Crystal & Symmetry & Method & Result \\
\hline
C36H30As2N2O4Pd & P-1 & r²SCAN+rVV10 & V/N 10.3 Å³ per atom \\
Gd2O2BrCl & P4mm & r²SCAN+rVV10 & shortest Gd–O distance 2.26 Å; shortest Gd–Cl distance 3.06 Å; shortest Gd–Br distance 3.17 Å \\